## Ti2SiC [P4/mmm], +1% uniaxial strain along [100], other dimensions held
SevenNet-l3i5 (machine-learned potential) results
energy relative to the unstrained cell: 1.008 meV/atom
uniaxial stress, positive in tension: 2.358 GPa

## cubic Cs2RbAsF6 [Fm-3m], +1.6% uniaxial deformation along [110]
PET-MAD-S 1.6 (machine-learned potential) results
energy relative to the unstrained cell: 0.436 meV/atom
uniaxial stress, positive in tension: 0.427 GPa

## orthorhombic V2MoO8 [Cmm2], -1% uniaxial deformation along [001]
r2SCAN results
energy relative to the unstrained cell: 0.175 meV/atom
uniaxial stress, positive in tension: -0.443 GPa

## zircon lutetium orthovanadate, ε = +2.4% along [001], all other strain components zero
PET-MAD-S 1.6 (machine-learned potential) results
energy relative to the unstrained cell: 6.471 meV/atom
uniaxial stress, positive in tension: 6.558 GPa

## B1 lead selenide, (110)-plane biaxial strain: -2.4%
LDA results
energy relative to the unstrained cell: 11.51 meV/atom
mean in-plane stress, positive in tension: -2.892 GPa

## Ba3P2O8 [R-3m], +4.5% shear strain between [1-100] and [11-20]
SevenNet-l3i5+D3(BJ) (machine-learned potential) results
energy relative to the unstrained cell: 2.903 meV/atom
shear stress: 1.394 GPa

## tetragonal Ag2ZnSnS4 (silver zinc tin sulfide) [I-42m], (001)-plane biaxial strain: +1%
r2SCAN+rVV10 results
energy relative to the unstrained cell: 0.805 meV/atom
mean in-plane stress, positive in tension: 0.569 GPa

## tetragonal germanium dioxide, (110)-plane biaxial strain: -1.5%
PET-OMAD-S (machine-learned potential) results
energy relative to the unstrained cell: 8.818 meV/atom
mean in-plane stress, positive in tension: -10.27 GPa

## monoclinic SrAl4O7 (strontium dialuminate) [C2/c], (001)-plane biaxial strain: +2%
rigid-ion Morse (force field) results
energy relative to the unstrained cell: 6.299 meV/atom
mean in-plane stress, positive in tension: 3.889 GPa

## orthorhombic ordered Ga0.75Al0.25P0.25As0.75 [Amm2], (001)-plane biaxial strain: -0.75%
PBEsol+D3(BJ) results
energy relative to the unstrained cell: 0.956 meV/atom
mean in-plane stress, positive in tension: -0.917 GPa

## scheelite-type yttrium orthovanadate [I41/a], -1% uniaxial deformation along [001]
r2SCAN results
energy relative to the unstrained cell: 0.625 meV/atom
uniaxial stress, positive in tension: -1.714 GPa

## rhombohedral CuSc2O [R3m], ε_biax = +3% in the (0001) plane, all other strains zero
SevenNet-0 (machine-learned potential) results
energy relative to the unstrained cell: 13.25 meV/atom
mean in-plane stress, positive in tension: 4.854 GPa